When a surface Ru atom (bonded to H and 9 Ru, and to C of the adsorbate; 0.1 Å above the adsorbate-free surface's top heavy atom) beside the adsorbed product of the step OMe* → H2C=O* + H* (earlier: OMe is adsorbed alone) on adsorbate-free Ru (0001) facet (coverage 0.99 × 10¹⁴ cm⁻²) is calculated with r²SCAN on r²SCAN+rVV10 geometries (remark: the product may have lower forms), the initial-state Bader charge of Ru (no core hole) is 0.14 e and the final-state Bader charge of Ru, including the core-hole charge is -0.18 e.
We ran LAK on r²SCAN geometries on an In atom (neighbours O at 2.10, 2.13, 2.18, 2.25 and 2.30 Å; H at 2.05 Å; nearest metal Zn at 2.72 Å; 2.05 Å from the defect) at interstitial H (charge 0; as H on metal; nearest metals Zn at 1.8 Å, In at 2.0 Å, Zn at 2.8 Å, Zn at 2.9 Å and Zn at 3.0 Å) in amorphous oxide of In and Zn in the atomic ratio 1:5 (remark: a learned potential made the glass; the structure isn't a minimum in HSE06; this form is never the stable one in HSE06) and found that its s contribution to the local spin moment in the PAW sphere is -0.006 electrons, its p-orbital spin population in the atom's PAW sphere is 0.012 electrons and its d-projected spin population within the atomic PAW sphere is 0.015 electrons.
When the transition state for diffusion of H into the stepped Mo(321) surface (1.8 hydrogen atoms nm⁻², on the path linking the energetically preferred shallow (≤ 2.15 Å) and deeper (2.15–4.3 Å) subsurface positions) is calculated with rev-vdW-DF2, the maximum host-atom displacement is 0.19 Å and the host-lattice strain energy is 0.30 eV.
When a substitutional Cu impurity at the Sn site in rutile SnO₂ (lowest formation energy configuration for each q) is calculated with HSEsol (remark: the spin is unsure; not checked against measurements), the transition level ε(0/-1) measured from the VBM is 0.69 eV, the pressure coefficient of ε(0/-1) − E_V is -2 meV/GPa and the d(E_C − E_T)/dp, 0/-1 level is 55 meV/GPa.
When beryllium-doped HfO₂, monoclinic P21/c polymorph, 3.12% cation-site substitution, 1.56% of O sites vacant as compensation (σ = 0, single SQS configuration, Hf₃₁BeO₆₃) is calculated with DFT-LDA, the direction-averaged clamped-strain static permittivity is 17.1, the lowest principal low-frequency permittivity at constant strain, electronic plus ionic is 14.1, the intermediate principal static dielectric constant at constant strain is 18.0 and the highest principal static relative permittivity at constant strain is 19.2.
When Mo at the Σ5 (310)[001] symmetric tilt grain boundary of Cu (fcc) (replacing Cu, 4.95 solute atoms per nm²) is calculated with GGA-PBEsol (remark: the functionals differ on the solute's moment), the Mo solute magnetic moment is 0.00 μB.
When a reaction intermediate along the gas-phase insertion pathway from CrO₂Cl₂ and SiH₂ to CrO₂(SiH₂Cl)Cl (singlet, both breaking and forming bonds present) is calculated with r²SCAN-D4//ωB97X-D3(BJ) (remark: not checked against measurements), the H − H(separated reactants) at 298 K is -115.6 kJ mol⁻¹.
We ran rev-vdW-DF2//r²SCAN+rVV10 on tetrakis(dimethylamido)hafnium adsorbed on a full inhibitor layer of (dimethylamino)trimethylsilane (bound by SiMe3(NMe2) + H* → SiC3H9* + C2H7N; 2.0 per nm²), less one molecule per cell, on β-Si3N4(0001) with 6.0 OH and 6.0 NH per nm² (1.50 nm² cell) (remark: not checked against measurements; the slab has a lower form) and found that its energy change on adsorption of the intact molecule (negative if bound) is -1.09 eV.
We ran optB86b-vdW on a 4-layer stack of H-MoTe2 in AbA CaC AbA BcB stacking (stacking listed bottom to top, anions in uppercase) (remark: not checked against measurements) and found that its average electrostatic potential at the atoms of layer 2 relative to those of layer 1 (layers numbered from the bottom) is 60.5 mV, its average electrostatic potential at the atoms of layer 3 relative to those of layer 2 (layers numbered from the bottom) is -53.9 mV and its average electrostatic potential at the atoms of layer 4 relative to those of layer 3 (layers numbered from the bottom) is -63.6 mV.
We ran DD-r²SCAN on a N interstitial in zinc blende BN (lowest formation energy configuration for each q) (remark: not checked against measurements) and found that its relaxation volume of the defect with charge -1, electron chemical potential at the VBM is 11.5 Å^3, its relaxation volume in charge state -1 with the Fermi level at the conduction band minimum is 10.9 Å^3, its minimum dE_f/dε over defect orientations for biaxial tensile strain in the (001) plane, q = -1, E_F at the VBM is -617 meV/%, its maximum dE_f/dε over defect orientations for biaxial tensile strain in the (001) plane, q = -1, E_F at the VBM is -151 meV/%, its strain derivative of the defect formation energy for uniaxial stress along [110] (tensile strain positive), charge state -1, E_F at the VBM, minimum over defect orientations is -311 meV/% and its strain coefficient of the formation energy (tension positive) for uniaxial loading along [110] with free lateral relaxation, most positive over orientations, charge -1, Fermi level at E_V is -76 meV/%.
We ran RPBE on r²SCAN+rVV10 geometries on one titanium atom on an unsupported, defect-free monolayer of InSe (remark: not checked against measurements; the highest hop lies on one face, not in the crossing; assumes that the spin changes freely; a lower state that displaces an atom of the sheet isn't counted) and found that its out-of-plane migration barrier through the layer, starting at the deepest site is 0.98 eV.
We ran ωB97M-V//ωB97X-D3(BJ) on gas-phase fragmentation of the SiHCl₃⁻ anion to SiCl₃⁻ and atomic hydrogen (remark: not checked against measurements) and found that its E_diss at 0 K is 1.32 eV.